r2SCAN meta-GGA predicts that BaIr2GaAs (I4mm) has a magnitude of e²qQ/h at the Ga site of 23.8 MHz, a Ga NQR frequency ν_NQR (highest line) of 11.9 MHz, an electric field gradient Vzz at As of -0.65 ×10²¹ V/m², an As-site field-gradient asymmetry parameter of 0.00, a magnitude of e²qQ/h at the As site of 4.91 MHz and an As NQR frequency ν_NQR (highest line) of 2.45 MHz.